Computed values

## Mg₂AlSbTe₂ [No. 44], wavelength: 2090
at 2090 nm, r²SCAN carried to HSE06's gap by Miller's rule results
largest phase-matched effective d at 2090 nm: 14.04 pm/V
phase-matched d²/n³ at 2090 nm: 12.181 pm²/V²
powder's d at 2090 nm: 19.95 pm/V
largest d for like polarisations at 2090 nm: 29.14 pm/V